O3-NaRhO₂, +0.75% biaxial strain in the (0001) plane by GGA-PBE → energy relative to the unstrained cell 1.157 meV/atom, mean in-plane stress, positive in tension 2.180 GPa
Ga5P2AsSb2 (Cm), -3% uniaxial strain along [001] by GGA-PBEsol → energy relative to the unstrained cell 8.694 meV/atom, uniaxial stress, positive in tension -3.789 GPa
SnSiO4 (C2/m), -1% biaxial strain in the (100) plane by GGA-PBEsol → energy relative to the unstrained cell 0.755 meV/atom, mean in-plane stress, positive in tension -0.620 GPa
sillimanite (Al₂SiO₅), +2% uniaxial strain along [001] by rigid-ion Morse (force field) → energy relative to the unstrained cell 3.119 meV/atom, uniaxial stress, positive in tension 5.015 GPa
wurtzite InSb (P63mc), +1.5% uniaxial strain along [1-100], other dimensions held by PET-OMAD-S (machine-learned potential) → energy relative to the unstrained cell 1.739 meV/atom, uniaxial stress, positive in tension 1.056 GPa
CdHgSe₂ (P3m1), -4.5% biaxial strain in the (11-20) plane by PBE+D3 → energy relative to the unstrained cell 15.69 meV/atom, mean in-plane stress, positive in tension -1.585 GPa
WMoS₄ (P6̄m2), +2.4% biaxial strain in the (0001) plane by MACE-MPA-0+D3(BJ) (machine-learned potential) → energy relative to the unstrained cell 20.22 meV/atom, mean in-plane stress, positive in tension 7.162 GPa
Ca2SnTeO6 (C2/m), +1% biaxial strain in the (001) plane by GGA-PBE → energy relative to the unstrained cell 1.524 meV/atom, mean in-plane stress, positive in tension 1.975 GPa
Zr₅Ge₃ (P6₃/mcm), +3% uniaxial strain along [0001] by GGA-PBEsol (remark: doubtful) → energy relative to the unstrained cell 11.63 meV/atom
Ba₂Sr₂MoRuO₈ (Amm2), -2% biaxial strain in the (001) plane by GGA-PBE → energy relative to the unstrained cell 11.62 meV/atom, mean in-plane stress, positive in tension -6.564 GPa
coesite (SiO₂) (C2/c), +2.25% biaxial strain in the (001) plane, other dimensions held by GGA-PBEsol → energy relative to the unstrained cell 7.565 meV/atom, mean in-plane stress, positive in tension 5.047 GPa
L10 VIr (P4/mmm), +1.5% biaxial strain in the (001) plane, other dimensions held by GGA-PBEsol (remark: doubtful) → energy relative to the unstrained cell 11.42 meV/atom
La₃YO₆ (P3m1), -3% uniaxial strain along [1-100], other dimensions held by GGA-PBE → energy relative to the unstrained cell 9.544 meV/atom, uniaxial stress, positive in tension -6.436 GPa
SnSi₃ (P4̄m2), +1.8% shear strain between [100] and [001] by PET-MAD-S 1.6 (machine-learned potential) → energy relative to the unstrained cell 1.420 meV/atom, shear stress 1.006 GPa
In₂SbBi (R3m), +1.6% biaxial strain in the (0001) plane, other dimensions held by PBE+D3(BJ) → energy relative to the unstrained cell 5.135 meV/atom, mean in-plane stress, positive in tension 1.324 GPa
In₅GaN₆ (P3m1), +3% biaxial strain in the (0001) plane, other dimensions held by PET-OMat-S (machine-learned potential) → energy relative to the unstrained cell 23.73 meV/atom, mean in-plane stress, positive in tension 7.645 GPa
MgCu₂O₃ (Pmmn), +3% biaxial strain in the (001) plane by CHGNet 0.3.0 (machine-learned potential) → energy relative to the unstrained cell 10.69 meV/atom, mean in-plane stress, positive in tension 5.515 GPa
GaAl₂Sb₃ (P3m1), +2.4% uniaxial strain along [0001] by GGA-PBE → energy relative to the unstrained cell 4.625 meV/atom, uniaxial stress, positive in tension 2.069 GPa
Ti₄GaAl₃ (Pmmm), +1% biaxial strain in the (010) plane by DFT-LDA (remark: doubtful: it includes the strain energy of another functional's geometry) → energy relative to the unstrained cell 11.91 meV/atom
Ga₂AlN₃ (P3m1), +1.5% biaxial strain in the (0001) plane by MACE-MPA-0+D3(BJ) (machine-learned potential) → energy relative to the unstrained cell 6.297 meV/atom, mean in-plane stress, positive in tension 5.927 GPa
Ga₃B₂NP₄ (R3m), +6.75% shear strain between [0001] and [11-20] by DFT-LDA → energy relative to the unstrained cell 13.56 meV/atom, shear stress 4.315 GPa
MgHgF4 (Cmmm), +0.8% biaxial strain in the (100) plane by DFT-LDA → energy relative to the unstrained cell 0.960 meV/atom, mean in-plane stress, positive in tension 1.901 GPa
GeBiSbTe4 (P2), +2.4% biaxial strain in the (001) plane, other dimensions held by SevenNet-l3i5 (machine-learned potential) → energy relative to the unstrained cell 6.241 meV/atom, mean in-plane stress, positive in tension 1.149 GPa
Ta₂MoReS₈ (Cm), +1.2% biaxial strain in the (100) plane by PBE+D3(BJ) → energy relative to the unstrained cell 3.741 meV/atom, mean in-plane stress, positive in tension 3.024 GPa